Formula  System  Method  Remark  Activation free energy at 25 °C (largest rise from the reactants or any earlier minimum) [kJ/mol]  log10 of the per-bond transition state theory rate in s⁻¹ at 25 °C in 1 M etchant
the aqueous cleavage of the Hf-O bond of Hf(OH)3-OHf(OH)3 (a cluster model of HfO2) by HF  6 further explicit waters, etchant at 1 mol/L, a path on which the metal first binds the new group  ωB97M-V/C-PCM//B3LYP-D4  this method missed its lab check; the metal has fewer neighbors than in many solids, so may react far more easily than its film; the metal may hold too few waters; ωB97M-V's barriers on metals are below measured ones; forms with a further bridge, which can be much lower, were left out  42.1  5.4